Simulation summary

ordered Ta0.5Nb0.5Co3 [P-6m2, #187], (0001) plane strained biaxially by -2.4%
functional: PBEsol
out-of-plane strain normal to (0001): 1.497 %

Li9Sn4 [P63/mmc, #194], (0001) plane strained biaxially by +0.8%
functional: PBE
out-of-plane strain normal to (0001): -0.030 %

ordered CdSe0.5Te0.5 [R3m, #160], (0001) plane strained biaxially by -3%
functional: PBEsol
out-of-plane strain normal to (0001): 2.687 %

HfZrSe4 [R-3m], +0.5% biaxial strain in the (0001) plane
functional: PBEsol
out-of-plane strain normal to (0001): -0.316 %

PbCaTi2O6 [R3m], -2% biaxial strain in the (0001) plane
functional: PBEsol
out-of-plane strain normal to (0001): 1.492 %

ZrTiVN [P-6m2, #187], (0001) plane strained biaxially by -2%
functional: PBEsol
out-of-plane strain normal to (0001): 1.324 %

ordered Sn0.8Ge0.2Se0.2Te0.8 [R3m, #160], (0001) plane strained biaxially by -1.2%
functional: PBEsol
out-of-plane strain normal to (0001): 1.321 %

CdZn6Se3Te4 [R3m, #160], (0001) plane strained biaxially by +2%
functional: r²SCAN
out-of-plane strain normal to (0001): -1.195 %

MgCdSTe [P3m1], +3% biaxial strain in the (0001) plane
functional: PBE
out-of-plane strain normal to (0001): -2.425 %

ordered Mg0.25Zn0.75S [P3m1, #156], (0001) plane strained biaxially by +2%
functional: PBEsol
out-of-plane strain normal to (0001): -1.357 %

Nb3CN2 [P-6m2, #187], (0001) plane strained biaxially by -1.5%
functional: PBE
out-of-plane strain normal to (0001): 0.487 %

MoReS2Te2 [P3m1], +0.5% biaxial strain in the (0001) plane
functional: PBE+D3(BJ)
out-of-plane strain normal to (0001): -0.492 %

CdZnSn2O6 [R3], -0.8% biaxial strain in the (0001) plane
functional: PBE
out-of-plane strain normal to (0001): 0.745 %

wurtzite gallium(III) nitride, (0001) plane strained biaxially by +3.6%
functional: PBE
out-of-plane strain normal to (0001): -1.548 %

BAs [P63/mmc], +1.5% biaxial strain in the (0001) plane
functional: rev-vdW-DF2
out-of-plane strain normal to (0001): -0.019 %

ordered In0.25Ga0.75S [P3m1, #156], (0001) plane strained biaxially by +1%
functional: r²SCAN+D3(BJ)
out-of-plane strain normal to (0001): -0.574 %

Au3AgIn [P3m1, #156], (0001) plane strained biaxially by +2%
functional: LDA
out-of-plane strain normal to (0001): -1.684 %

LaYH6O6 [P-6, #174], (0001) plane strained biaxially by -2.4%
functional: r²SCAN
out-of-plane strain normal to (0001): 1.837 %

wurtzite magnesia, (0001) plane strained biaxially by +0.75%
functional: PBE
out-of-plane strain normal to (0001): -1.111 %

MgY2Te4 [P-6m2, #187], (0001) plane strained biaxially by +2%
functional: PBE
out-of-plane strain normal to (0001): -1.022 %

MgCdSn2O6 [R3], -1% biaxial strain in the (0001) plane
functional: PBEsol
out-of-plane strain normal to (0001): 0.923 %

RuIrCo [P3m1, #156], (0001) plane strained biaxially by -1.5%
functional: PBEsol
out-of-plane strain normal to (0001): 0.698 %

AgCrSeTe [R3m, #160], (0001) plane strained biaxially by +3%
functional: PBEsol
out-of-plane strain normal to (0001): -4.375 %

Ga4Al2N3As3 [P3m1, #156], (0001) plane strained biaxially by -2%
functional: r²SCAN
out-of-plane strain normal to (0001): 1.291 %